{"formula": "O vacancy with added N near the amorphous SiO₂/amorphous InGaZnO₄ interface", "case": "6.3 Å into the amorphous InGaZnO4 from interface 2", "xc": "r²SCAN", "remark": "one site in one model; not checked against measurements", "N binding energy at fixed charge state q = 0 (free-atom reference, positive = bound) [eV]": 3.90}
{"formula": "regular Si-Si bond with an added N atom near the SiO₂/Si₀.₇₅Ge₀.₂₅(001) interface, Si₀.₇₅Ge₀.₂₅ strained to Si", "case": "1.6 Å into the Si0.75Ge0.25 from interface 1", "xc": "r²SCAN", "remark": "one site in one model; its rebonding leaves an atom further out short of a bond; not checked against measurements", "N binding energy at fixed charge state q = 0 (free-atom reference, positive = bound) [eV]": 5.98, "BE w.r.t. free N atom (positive = bound, E_F at Si₀.₇₅Ge₀.₂₅ CB edge) [eV]": 6.29}